Calculated properties

crystal, system, method, Ti-F distance at the transition state (a bond that the reaction forms) [Å], O-H distance at the transition state (a bond that the reaction forms) [Å], fluorine–hydrogen separation in the transition state for the bond that breaks [Å], TS imaginary frequency (lower bound) [cm^-1]
α-cristobalite SiO2(101) at a single-silanol coverage of 4.9 groups/nm², "etch step (*O)3TiF + HF(g) → (*O)2TiF2···*OH (HF adding across the Ti-O back bond; Ti in place of the reacting Si atom), lateral cell size: 1.63 nm²", r²SCAN+rVV10, 2.09, 1.26, 1.10, 364